DFT results

[transition-state theory on r²SCAN+rVV10] clean C54-TiSi2(001) surface, reaction [CH3O]* + Hf(NMe2)4 → NMe2* + [CH3O]Hf(NMe2)3 (Hf(NMe2)4 = tetrakis(dimethylamido)hafnium) at a full inhibitor layer of trimethoxy(propyl)silane (bound by Si(nPr)(OMe)3 → SiC5H13O2* + CH3O*; 1.3 per nm²), 1.57 nm² supercell, gas pressure 10 Pa (remark: not checked against measurements; a higher saddle may lie on the way; an unconfirmed saddle; the separated products may be too high; the slab has a lower form; with estimated vibrations): common logarithm of the net per-site reaction rate in s⁻¹ at 150 °C, competition from other reactions ignored = -12.1, common logarithm of the net per-site reaction rate in s⁻¹ at 250 °C, competition from other reactions ignored = -11.1, common logarithm of the net per-site reaction rate in s⁻¹ at 350 °C, competition from other reactions ignored = -10.5
[HSE06] wurtzite ZnO [No. 186], P_O, ground-state configuration in each charge state (remark: not checked against measurements): lowest principal elastic dipole moment at charge 0 (positive sign: defect expands the lattice) = 10.5 eV, middle principal value of the elastic dipole tensor Pij at q = 0 (positive = expands the crystal) = 13.3 eV, elastic dipole tensor, max. principal value (q = 0, > 0 for expansion) = 13.7 eV
[r²SCAN] wurtzite GaN with a Sc cation site fraction of 33.3% and every dopant column along c fully occupied, σ = 0, Ga32Sc16N48 supercell (remark: not checked against measurements): kt² = 7.3 %
[DD-RSH-CAM] cubic In2O3, N_O (remark: the host's gap may be too wide; this method missed its lab check): E(3+/2+) - E_VBM = 2.28 eV, E_CBM - E(3+/2+) = 1.39 eV, E(0/−) - E_VBM = 2.90 eV, E_CBM - E(0/−) = 0.77 eV